Rh2NiAl4 (R-3m), neutral Ni vacancy, 28-atom cell, from the pure elements | PBEsol | formation energy 1.6 eV
YPt3Ga4 (P4/mmm, no. 123), neutral vacant Y site, 32 atoms per supercell, pure elements as reference | r2SCAN | formation energy 4.3 eV
NbVI6 (P-31m), neutral I vacancy, 24-atom cell, from the pure elements | r²SCAN+D3(BJ) | formation energy 2.2 eV
Ni3Au2CuSn6 (P-3m1), neutral Ni vacancy (next to 2 Au and 6 Sn), 36-atom cell, from the pure elements | r2SCAN | formation energy 0.6 eV